First-principles data

rev-vdW-DF2//r2SCAN+rVV10 gives the reaction O-H* + AlMe2Cl → O-AlMeCl* + CH4 (first ligand exchange) on OH-covered a-HfO2 with 6.7 OH sites per nm² (1.19 nm² cell) (remark: not checked against measurements; includes a rearrangement of the surface; one patch of a glass that a learned potential made; other bonds change too) an adsorption energy before reaction (negative if bound) of -2.01 eV.